DFT results

| compound | symmetry | case | method | remark | result |
|---|---|---|---|---|---|
| monoclinic Ca-Ag-Zn compound Ca2AgZn5 | No. 11 | neutral silver interstitial (Ag_i), supercell of 32 atoms | HSE | - | density of states within about 0.4 eV of the Fermi energy 0.384 states/eV per atom |
| tetragonal hafnium titanium silicide (HfTi2Si2) | No. 127 | (100) surface plane, thickness t = 10.3 Å | HSE | - | density of states within about 0.2 eV of the Fermi energy 0.606 states/eV per atom |
| tetragonal ordered Mg0.2Zn0.8Rh | No. 123 | gallium incorporated on the zinc sublattice (Ga_Zn) (site 2 of 2), sublattice concentration 1/16 | HSE | doubtful: the average over energy may be far from the value at the Fermi level itself, and can even change the other way | density of states within about 0.4 eV of the Fermi energy 0.347 states/eV per atom |
| tetragonal magnesium copper tin selenide (MgCu2SnSe4) | No. 111 | iodine incorporated on the selenium sublattice (I_Se), sublattice concentration 1/16 | r²SCAN | - | a-axis lattice constant 5.845 angstrom; cell length c 5.769 angstrom; average of the 4 shortest interatomic distances from the doping site 2.848 angstrom; volumetric strain based on volume per atom 2.693 % |
| tetragonal Hf-Ru-Rh compound Hf2RuRh(110) surface | No. 123 | thickness t = 6.8 Å | vdW-DF3-opt2 | - | vacuum work function 4.5 eV |
| monoclinic ordered In0.25Ga0.75Sb | No. 6 | silicon incorporated on the gallium sublattice (Si_Ga) (site 2 of 3), sublattice concentration 1/12 | MACE-MPA-0 (machine-learned potential) | - | energy of substitution 1.0 eV |
| cubic Mg-Ir-Co-Al compound MgIrCoAl(110) surface | No. 216 | thickness t = 4.2 Å | r²SCAN+SOC | - | magnetization M 0.5 μ_B/atom |
| rhombohedral rubidium europium sulfide (RbEuS2) | No. 166 | (11-20) surface plane, thickness t = 4.1 Å | GGA-PBEsol | - | ionisation energy 4.4 eV |